Simulation summary

Crystal  Space group  Theory  Result
Co2TaS3  P21/m  r2SCAN+rVV10  Co 3d electron count per atom (filled states) 7.7; E$_{F}$-referenced center of mass of the occupied Co 3d partial DOS -2.64 eV; Ta 5d electron count per atom (filled states) 3.9; S 3p electron count per atom (filled states) 4.5; E$_{F}$-referenced center of mass of the occupied S 3p partial DOS -4.77 eV
K4TlNp3Se8  R-3m  r2SCAN+rVV10  Np 5f electron count per atom (filled states) 4.0; E$_{F}$-referenced center of mass of the occupied Np 5f partial DOS -0.90 eV; Se 4p electron count per atom (filled states) 4.7; E$_{F}$-referenced center of mass of the occupied Se 4p partial DOS -2.43 eV
Fr2NbOF5  I4mm  r²SCAN  Nb 4d electron count per atom (filled states) 2.4; band center ε_4d − E$_{VBM}$ of occupied Nb states -3.09 eV; O 2p electron count per atom (filled states) 4.7; band center ε_2p − E$_{VBM}$ of occupied O states -0.38 eV; F 2p electron count per atom (filled states) 5.6; band center ε_2p − E$_{VBM}$ of occupied F states -2.16 eV
La$_{2}$CoPtN  P4/mmm, tetragonal  r²SCAN  La 5d electron count per atom (filled states) 2.0; E$_{F}$-referenced center of mass of the occupied La 5d partial DOS -2.71 eV; La 4f electron count per atom (filled states) 0.2; E$_{F}$-referenced center of mass of the occupied La 4f partial DOS -2.28 eV; Co 3d electron count per atom (filled states) 7.6; E$_{F}$-referenced center of mass of the occupied Co 3d partial DOS -2.15 eV
CaP$_{2}$  P2$_{1}$/c, monoclinic  r²SCAN  P 3p electron count per atom (filled states) 3.9; band center ε_3p − E$_{VBM}$ of occupied P states -3.35 eV
C10H9CuN2O8  P-1  r2SCAN+rVV10  N 2p electron count per atom (filled states) 3.0; band center ε_2p − E$_{VBM}$ of occupied N states -6.63 eV; H 1s electron count per atom (filled states) 0.4; band center ε_1s − E$_{VBM}$ of occupied H states -8.55 eV; Cu 3d electron count per atom (filled states) 9.7; band center ε_3d − E$_{VBM}$ of occupied Cu states -1.44 eV
LiGeSe$_{2}$  P-1, triclinic  r²SCAN  Ge 4s electron count per atom (filled states) 1.3; band center ε_4s − E$_{VBM}$ of occupied Ge states -9.21 eV; Ge 4p electron count per atom (filled states) 2.4; Se 4p electron count per atom (filled states) 4.6; band center ε_4p − E$_{VBM}$ of occupied Se states -2.12 eV
RbCrUO$_{6}$(NO$_{3}$)  P2$_{1}$/c, monoclinic  r²SCAN  U 5f electron count per atom (filled states) 2.6; band center ε_5f − E$_{VBM}$ of occupied U states -1.53 eV; N 2p electron count per atom (filled states) 1.8; band center ε_2p − E$_{VBM}$ of occupied N states -7.48 eV; O 2p electron count per atom (filled states) 4.5; band center ε_2p − E$_{VBM}$ of occupied O states -2.18 eV
La3CSe2  Fddd  r2SCAN+rVV10  La 5d electron count per atom (filled states) 1.9; La 4f electron count per atom (filled states) 0.2; E$_{F}$-referenced center of mass of the occupied La 4f partial DOS -2.28 eV; C 2p electron count per atom (filled states) 3.2; E$_{F}$-referenced center of mass of the occupied C 2p partial DOS -1.51 eV; Se 4p electron count per atom (filled states) 4.5
Sr$_{2}$AgGeSi$_{2}$  Fmmm, orthorhombic  r²SCAN  Si 3p electron count per atom (filled states) 3.4; E$_{F}$-referenced center of mass of the occupied Si 3p partial DOS -2.89 eV
La$_{4}$Ir$_{2}$Br  R-3m, rhombohedral  r2SCAN+rVV10  La 5d electron count per atom (filled states) 2.0; E$_{F}$-referenced center of mass of the occupied La 5d partial DOS -2.43 eV; La 4f electron count per atom (filled states) 0.2; E$_{F}$-referenced center of mass of the occupied La 4f partial DOS -2.59 eV; Ir 5d electron count per atom (filled states) 8.0; E$_{F}$-referenced center of mass of the occupied Ir 5d partial DOS -2.95 eV
Sr3Zn2  P4/mbm  r²SCAN  Zn 3d electron count per atom (filled states) 10; E$_{F}$-referenced center of mass of the occupied Zn 3d partial DOS -7.32 eV
Ca5Pb3  P63mc  r²SCAN  Pb 6s electron count per atom (filled states) 1.8; band center ε_6s − E$_{VBM}$ of occupied Pb states -8.28 eV; Pb 6p electron count per atom (filled states) 4.1; band center ε_6p − E$_{VBM}$ of occupied Pb states -1.38 eV
CsCu$_{3}$O$_{2}$  P-3m1, trigonal  r²SCAN  Cs 5p electron count per atom (filled states) 6.0; band center ε_5p − E$_{VBM}$ of occupied Cs states -8.85 eV; Cu 3d electron count per atom (filled states) 9.6; band center ε_3d − E$_{VBM}$ of occupied Cu states -2.32 eV; O 2p electron count per atom (filled states) 5.1; band center ε_2p − E$_{VBM}$ of occupied O states -4.78 eV
Rb$_{3}$DyHo$_{2}$O$_{6}$  C2/m, monoclinic  r²SCAN  Rb 4p electron count per atom (filled states) 5.9; band center ε_4p − E$_{VBM}$ of occupied Rb states -10.00 eV; Dy 5d electron count per atom (filled states) 1.3; band center ε_5d − E$_{VBM}$ of occupied Dy states -1.63 eV; Ho 5d electron count per atom (filled states) 1.3; band center ε_5d − E$_{VBM}$ of occupied Ho states -1.62 eV
KAgSbBr$_{5}$  C2/c, monoclinic  r2SCAN+rVV10  Sb 5p electron count per atom (filled states) 2.1; Br 4p electron count per atom (filled states) 5.5; band center ε_4p − E$_{VBM}$ of occupied Br states -2.16 eV
C$_{8}$H$_{10}$KNO$_{6}$S  P-1, triclinic  r2SCAN+rVV10  N 2p electron count per atom (filled states) 3.7; band center ε_2p − E$_{VBM}$ of occupied N states -5.82 eV; H 1s electron count per atom (filled states) 0.6; band center ε_1s − E$_{VBM}$ of occupied H states -5.91 eV; S 3p electron count per atom (filled states) 1.3; band center ε_3p − E$_{VBM}$ of occupied S states -6.92 eV
La2PdAu3Sn4  P-4m2  r²SCAN  La 5d electron count per atom (filled states) 2.1; E$_{F}$-referenced center of mass of the occupied La 5d partial DOS -2.29 eV; La 4f electron count per atom (filled states) 0.2; E$_{F}$-referenced center of mass of the occupied La 4f partial DOS -1.63 eV; Pd 4d electron count per atom (filled states) 9.3; E$_{F}$-referenced center of mass of the occupied Pd 4d partial DOS -3.03 eV
CsPtIO6  P312  r²SCAN  Cs 5p electron count per atom (filled states) 6.0; band center ε_5p − E$_{VBM}$ of occupied Cs states -6.29 eV; Pt 5d electron count per atom (filled states) 7.6; band center ε_5d − E$_{VBM}$ of occupied Pt states -3.40 eV; I 5p electron count per atom (filled states) 1.5; band center ε_5p − E$_{VBM}$ of occupied I states -6.67 eV
C$_{4}$H$_{10}$AuO$_{2}$PSe$_{2}$  Iba2, orthorhombic  r2SCAN+rVV10  P 3p electron count per atom (filled states) 1.5; band center ε_3p − E$_{VBM}$ of occupied P states -6.66 eV; O 2p electron count per atom (filled states) 4.4; band center ε_2p − E$_{VBM}$ of occupied O states -6.03 eV; Se 4p electron count per atom (filled states) 4.5; band center ε_4p − E$_{VBM}$ of occupied Se states -3.10 eV
Sc6Ag5Zn  Immm  r²SCAN  Sc 3d electron count per atom (filled states) 1.9; E$_{F}$-referenced center of mass of the occupied Sc 3d partial DOS -1.73 eV; Ag 4d electron count per atom (filled states) 9.7; E$_{F}$-referenced center of mass of the occupied Ag 4d partial DOS -5.38 eV; Zn 3d electron count per atom (filled states) 9.9; E$_{F}$-referenced center of mass of the occupied Zn 3d partial DOS -7.23 eV
C15H14O4S  P-1  r2SCAN+rVV10  S 3p electron count per atom (filled states) 1.6; band center ε_3p − E$_{VBM}$ of occupied S states -7.42 eV
Mg$_{5}$RhAg  P4/mmm, tetragonal  r²SCAN  Rh 4d electron count per atom (filled states) 9.1; E$_{F}$-referenced center of mass of the occupied Rh 4d partial DOS -2.14 eV; Ag 4d electron count per atom (filled states) 9.9; E$_{F}$-referenced center of mass of the occupied Ag 4d partial DOS -5.35 eV
NaI·2H$_{2}$O  P-1, triclinic  r2SCAN+rVV10  O 2p electron count per atom (filled states) 5.0; band center ε_2p − E$_{VBM}$ of occupied O states -4.54 eV; H 1s electron count per atom (filled states) 0.4; band center ε_1s − E$_{VBM}$ of occupied H states -7.31 eV; I 5p electron count per atom (filled states) 5.6; band center ε_5p − E$_{VBM}$ of occupied I states -0.56 eV
ZrTi$_{2}$NiPd$_{3}$As$_{4}$  Pm, monoclinic  r²SCAN  Pd 4d electron count per atom (filled states) 9.2; E$_{F}$-referenced center of mass of the occupied Pd 4d partial DOS -3.72 eV; As 4s electron count per atom (filled states) 1.6; E$_{F}$-referenced center of mass of the occupied As 4s partial DOS -12.06 eV; As 4p electron count per atom (filled states) 3.8; E$_{F}$-referenced center of mass of the occupied As 4p partial DOS -4.17 eV
MgZn4Co6O16  Cm  r2SCAN+U  Zn 3d electron count per atom (filled states) 9.9; band center ε_3d − E$_{VBM}$ of occupied Zn states -4.85 eV; Co 3d electron count per atom (filled states) 7.0; band center ε_3d − E$_{VBM}$ of occupied Co states -3.19 eV; O 2p electron count per atom (filled states) 5.0; band center ε_2p − E$_{VBM}$ of occupied O states -3.62 eV
LaMnCoGe$_{2}$  I-4m2, tetragonal  r²SCAN  La 5d electron count per atom (filled states) 2.3; E$_{F}$-referenced center of mass of the occupied La 5d partial DOS -2.57 eV; La 4f electron count per atom (filled states) 0.2; E$_{F}$-referenced center of mass of the occupied La 4f partial DOS -1.76 eV; Mn 3d electron count per atom (filled states) 5.6; E$_{F}$-referenced center of mass of the occupied Mn 3d partial DOS -3.11 eV
Y2RuCu3Ga4  P-4m2  r²SCAN  Ga 4s electron count per atom (filled states) 1.2; E$_{F}$-referenced center of mass of the occupied Ga 4s partial DOS -6.78 eV; Ga 4p electron count per atom (filled states) 2.5; E$_{F}$-referenced center of mass of the occupied Ga 4p partial DOS -2.92 eV
Ba2YCu2CoO7  Pmmm  r2SCAN+U  Ba 5p electron count per atom (filled states) 5.9; band center ε_5p − E$_{VBM}$ of occupied Ba states -11.06 eV; Y 4d electron count per atom (filled states) 1.2; band center ε_4d − E$_{VBM}$ of occupied Y states -3.28 eV; Cu 3d electron count per atom (filled states) 9.2; band center ε_3d − E$_{VBM}$ of occupied Cu states -3.79 eV
Ca$_{3}$AgGa$_{3}$Ge$_{2}$  P-62m, hexagonal  r²SCAN  Ag 4d electron count per atom (filled states) 9.7; E$_{F}$-referenced center of mass of the occupied Ag 4d partial DOS -5.40 eV; Ga 4s electron count per atom (filled states) 1.3; E$_{F}$-referenced center of mass of the occupied Ga 4s partial DOS -6.21 eV; Ga 4p electron count per atom (filled states) 2.5; E$_{F}$-referenced center of mass of the occupied Ga 4p partial DOS -2.97 eV
Ba$_{2}$Au$_{4}$Sn$_{3}$Ge  P-4m2, tetragonal  r²SCAN  Sn 5p electron count per atom (filled states) 3.2; E$_{F}$-referenced center of mass of the occupied Sn 5p partial DOS -2.78 eV; Ge 4s electron count per atom (filled states) 1.8; E$_{F}$-referenced center of mass of the occupied Ge 4s partial DOS -8.04 eV; Ge 4p electron count per atom (filled states) 3.0; E$_{F}$-referenced center of mass of the occupied Ge 4p partial DOS -2.85 eV
La$_{4}$SiTe$_{2}$S  P2/m, monoclinic  r2SCAN+rVV10  La 5d electron count per atom (filled states) 2.1; E$_{F}$-referenced center of mass of the occupied La 5d partial DOS -2.75 eV; La 4f electron count per atom (filled states) 0.2; E$_{F}$-referenced center of mass of the occupied La 4f partial DOS -2.10 eV; Si 3p electron count per atom (filled states) 3.0; E$_{F}$-referenced center of mass of the occupied Si 3p partial DOS -1.47 eV